DFT results

amorphous In-Ga oxide (In:Ga = 1:2), Ga atom (neighbours O at 1.81, 1.88 and 2.11 Å; H at 1.63 Å; nearest metal Ga at 2.63 Å; 1.62 Å from the defect) at an O vacancy holding one H (charge 0; as H on metal; the missing O was bonded to 3 Ga; nearest metals Ga at 1.6 Å, Ga at 1.9 Å, Ga at 2.3 Å, In at 3.3 Å and In at 3.7 Å) | LAK on r2SCAN geometries (remark: a learned potential made the glass; it may ionize in a larger cell; this form is never the stable one in HSE06) | s-orbital spin population in the atom's PAW sphere: 0.013 electrons | p contribution to the atom's net spin in its projector augmented-wave (PAW) sphere: 0.038 electrons | net spin of d character in the atom's projector augmented-wave sphere: 0.017 electrons
step Al(CH$_{3}$)$_{2}$ClI* + Cu* -> Al(CH$_{3}$)ClI* + Cu(CH$_{3}$)* over Al/Cu-terminated θ CuAl$_{2}$(101) | harmonic transition-state theory on RPBE//rev-vdW-DF2 | log10 of the forward rate coefficient in s⁻¹ per surface site at 200 °C, for unit coverages of the reactants: -2.8 | log10 of the forward rate coefficient in s⁻¹ per surface site at 300 °C, for unit coverages of the reactants: -0.2 | log10 of the forward rate coefficient in s⁻¹ per surface site at 400 °C, for unit coverages of the reactants: 1.6 | log10 of the reverse rate coefficient in s⁻¹ per surface site at 300 °C, for unit coverages of the reacting species: 0.8
Cl diffusion along the Σ13 (510)[001] symmetric tilt grain boundary in bcc Mo | DFT-PBEsol (remark: the same calculation in r2SCAN missed its lab check) | Q ∥ [001] (incl. any defect formation): 1.25 eV
interphase-boundary diffusion of Al along coincidence-matched Ru(0001)/Ti-terminated TiN(111), lattices matched 16:13 by surface cells, in-plane rotation 13.9°, TiN lattice strained to fit by 0.3% and 0.3% | DFT (r2SCAN) (remark: this method missed its lab check; an idealized interface) | Q ∥ [2$\bar{1}$$\bar{1}$0] (incl. any defect formation): 3.70 eV | Q ∥ [01$\bar{1}$0] (incl. any defect formation): 3.70 eV | activation energy in the easiest direction minus the bulk value: -1.05 eV | ΔQ + E$_{seg}$ for the direction of lowest activation energy, with ΔQ = Q$_{gb}$ − Q$_{bulk}$: -1.33 eV